| Compound | Symmetry | System | Theory | Vacuum work function [eV] |
|---|---|---|---|---|
| hexagonal Y2RhSi3 | P63/mmc | (10-11) face, 3 Si termination above Rh and 4 Y | r2SCAN | 3.8 |